Calculated properties

compound, space group, functional, mixing energy relative to CdScAsS and CdScAsSe in the R3m structure [meV per atom]
Cd₃Sc₃As₃SeS₂, Cm, DFT-LDA, 0.062